According to ωB97X-D3(BJ), the gas-phase abstraction Si(CH3)4 + O → Si(CH2)(CH3)3 + OH has an O-H distance (new bond, second product) of 0.98 Å, a Mayer bond order of the second product's new oxygen–hydrogen bond of 0.99 and a Hirshfeld charge of the oxygen atom in the second product of -0.17 e.